First-principles data

Calculations on ordered CuTe0.5Se0.5 (No. 187) (ε_biax = -3% in the (0001) plane, all other strains zero) with revPBE yield a frequency of the lowest Γ-point optical mode (negative values denote imaginary frequencies) of 88.20 cm^-1.
With SevenNet-0 (machine-learned potential), we obtain for InCu2LaO4 (No. 12) (biaxially strained by -2% in the (001) plane) a frequency of the lowest Γ-point optical mode (negative values denote imaginary frequencies) of 77.30 cm^-1.
With PBE, we obtain for NbHfO4 (Cmmm) a frequency of the lowest Γ-point optical mode (negative values denote imaginary frequencies) of 107.2 cm^-1.
With PBE+D3(BJ), we obtain for ordered GaTe0.25Se0.75 (No. 156) (biaxially strained by -3% in the (0001) plane) a frequency of the lowest Γ-point optical mode (negative values denote imaginary frequencies) of 18.58 cm^-1.
Calculations on a free-standing 2D crystal of indium(III) bromide (InBr3) with PBEsol yield a frequency of the lowest Γ-point optical mode (negative values denote imaginary frequencies) of 48.30 cm^-1.
With MACE-MPA-0 (machine-learned potential), we obtain for Hf5NbN6 (P-3m1) a frequency of the lowest Γ-point optical mode (negative values denote imaginary frequencies) of 61.50 cm^-1.
Calculations on cubic LAO (No. 221) with PBEsol yield a frequency of the lowest Γ-point optical mode (negative values denote imaginary frequencies) of 147.8 cm^-1.
Calculations on rock-salt indium(III) arsenide (No. 225) (biaxially strained by +0.8% in the (111) plane) with LDA yield a frequency of the lowest Γ-point optical mode (negative values denote imaginary frequencies) of 123.2 cm^-1.
With PBE+D3(BJ), we obtain for In4Te2SeS (P3m1) (-2% biaxial strain in the (0001) plane) a frequency of the lowest Γ-point optical mode (negative values denote imaginary frequencies) of 17.34 cm^-1.
Calculations on ordered Ga0.5Al0.5Sb (No. 156) (biaxially strained by -3% in the (11-20) plane) with PET-OMat-S (machine-learned potential) yield a frequency of the lowest Γ-point optical mode (negative values denote imaginary frequencies) of 36.29 cm^-1.
With PBE, we obtain for Zn4S2SeTe (No. 156) a frequency of the lowest Γ-point optical mode (negative values denote imaginary frequencies) of 39.11 cm^-1.
Calculations on HfCuBaO4 (No. 107) with PET-OMat-S (machine-learned potential) yield a frequency of the lowest Γ-point optical mode (negative values denote imaginary frequencies) of -67.59 cm^-1.
Calculations on Ga3Ti (No. 221) with PBEsol yield a frequency of the lowest Γ-point optical mode (negative values denote imaginary frequencies) of 146.4 cm^-1.
With PBEsol, we obtain for ordered Cd0.25Zn0.75O (No. 156) a frequency of the lowest Γ-point optical mode (negative values denote imaginary frequencies) of 44.82 cm^-1.
With r2SCAN, we obtain for NbTaK2O6 (No. 123) a frequency of the lowest Γ-point optical mode (negative values denote imaginary frequencies) of -189.1 cm^-1.
With MACE-MPA-0 (machine-learned potential), we obtain for HfSi2C2Sn (No. 156) a frequency of the lowest Γ-point optical mode (negative values denote imaginary frequencies) of -70.46 cm^-1.
Calculations on CuLiHBr (No. 156) with PET-MAD-S 1.6 (machine-learned potential) yield a frequency of the lowest Γ-point optical mode (negative values denote imaginary frequencies) of -533.4 cm^-1.
With PBE, we obtain for L12 Pd3Fe a frequency of the lowest Γ-point optical mode (negative values denote imaginary frequencies) of 124.8 cm^-1.
Calculations on Zn2SeTe (R3m) with PET-OMat-S (machine-learned potential) yield a frequency of the lowest Γ-point optical mode (negative values denote imaginary frequencies) of 43.73 cm^-1.
Calculations on InCa3 (No. 225) (biaxially strained by +1.5% in the (111) plane) with PBEsol yield a frequency of the lowest Γ-point optical mode (negative values denote imaginary frequencies) of 76.11 cm^-1.
With PET-MAD-S 1.6 (machine-learned potential), we obtain for Pt4TiZr3Si4 (No. 6) a frequency of the lowest Γ-point optical mode (negative values denote imaginary frequencies) of 72.64 cm^-1.
Calculations on InY3O (No. 221) with MACE-MPA-0 (machine-learned potential) yield a frequency of the lowest Γ-point optical mode (negative values denote imaginary frequencies) of 113.1 cm^-1.
With PET-MAD-S 1.6 (machine-learned potential), we obtain for ZrTiO4 (P2/c) a frequency of the lowest Γ-point optical mode (negative values denote imaginary frequencies) of 108.2 cm^-1.
Calculations on In3PAs2 (No. 25) (biaxially strained by -1% in the (001) plane) with r2SCAN yield a frequency of the lowest Γ-point optical mode (negative values denote imaginary frequencies) of 41.06 cm^-1.
Calculations on MnFeNi (P3m1) with MEAM (force field) yield a frequency of the lowest Γ-point optical mode (negative values denote imaginary frequencies) of 94.53 cm^-1.
Calculations on aluminium oxychloride (AlOCl) (No. 59) (uniaxially strained by +2% along [100]) with r2SCAN+rVV10 yield a frequency of the lowest Γ-point optical mode (negative values denote imaginary frequencies) of 130.7 cm^-1.
Calculations on NaNbS2 (P63/mmc) (-1.2% biaxial strain in the (10-10) plane) with PBE yield a frequency of the lowest Γ-point optical mode (negative values denote imaginary frequencies) of 55.15 cm^-1.
With SevenNet-0 (machine-learned potential), we obtain for Li5FBr4 (No. 139) a frequency of the lowest Γ-point optical mode (negative values denote imaginary frequencies) of -238.2 cm^-1.
Calculations on thallium indium disulfide-III (ε_biax = +2% in the (11-20) plane, all other strains zero) with PBEsol yield a frequency of the lowest Γ-point optical mode (negative values denote imaginary frequencies) of 29.82 cm^-1.
Calculations on Cs3RbPt2Cl12 (P-4m2) (+2.25% shear strain between [001] and [100]) with PBE yield a frequency of the lowest Γ-point optical mode (negative values denote imaginary frequencies) of 30.61 cm^-1, a mean clamped-ion dielectric constant of 2.946 and a polarization-averaged long-wavelength refractive index of 1.716.
With rigid-ion Morse (force field), we obtain for BZO (BaZrO3) (No. 140) (remark: doubtful: the result may have an error that comes from the set-up or the analysis) a frequency of the lowest Γ-point optical mode (negative values denote imaginary frequencies) of 134.6 cm^-1.
Calculations on Hg2Pt (No. 123) (uniaxially strained by +1.5% along [110]) with PBEsol yield a frequency of the lowest Γ-point optical mode (negative values denote imaginary frequencies) of 50.40 cm^-1.